First-principles data

The Cl-Mg pair (Cl_{O}–Mg_{Zr}) in monoclinic ZrO2 (P21/c, #14) (charge 0, spin 1/2, on the O site with 3 Zr at a mean 2.09 Å, about C1 symmetry, nucleus: Cl with 1 Mg at 2.34 Å, 3 Zr at 2.49 to 3.26 Å and 1 O at 2.50 Å, part of the defect, 2.5 Å from the atom with the most spin) was studied in DD-PBE0 on HSE06 geometries (remark: this charge is never the stable one; the isotropic part lacks core polarization), where its isotropic hyperfine parameter A_iso of chlorine-35 equals 47.0 MHz and its ³⁵Cl dipolar hyperfine constant T (A∥ = a_iso + 2T) equals 21.2 MHz.